Crystal	Theory	Remark	Result
*OOH → *OH + *O over Ru(0001)	harmonic transition-state theory on r2SCAN+rVV10//rev-vdW-DF2	the same calculation in rev-vdW-DF2 missed its lab check on barriers; a bond is so stretched that an adsorbate may be little more than its pieces; the path may not begin at the reactant's pose; no saddle was found on the path	log10 of the forward rate constant in s⁻¹ at 200 °C 12.9; log10 of the forward rate constant in s⁻¹ at 300 °C 13.0; log10 of the forward rate constant in s⁻¹ at 400 °C 13.1
Si(CH3)2(OH)* dissociation into Si(CH3)(OH)* and CH3* on Mo(110)	harmonic transition-state theory on optB88-vdW//rev-vdW-DF2	the same calculation in rev-vdW-DF2 missed its lab check on barriers	log10 of the forward rate constant in s⁻¹ at 200 °C 6.8; log10 of the forward rate constant in s⁻¹ at 300 °C 7.8; log10 of the forward rate constant in s⁻¹ at 400 °C 8.6; log10(k_rev/s⁻¹) at 300 °C, per site at unit coverages 4.9